1. Rb2TiVBr6 (P-3m1): r2SCAN+U+rVV10 largest local moment 2.55 μB, saturation magnetisation μ_0M_s 0.00 T, ferromagnetic stabilization energy relative to the lowest competing magnetic order -0.9 meV per magnetic atom
2. GeAs2Te (No. 166): r2SCAN+rVV10 magnetization M 0.00 μ_B/atom
3. LuAgS2 (No. 109): HSE06 with spin-orbit coupling Eg,dir − Eg (HSE06+SOC) 1.30 eV, HSE06 band gap reduction due to spin-orbit coupling 0.01 eV
4. La4Hf3O12 (No. 148): DFT-PBE ρ 8.04 g/cm³, energy above the convex hull of competing phases 52 meV/atom, cohesive energy Ec 7.34 eV/atom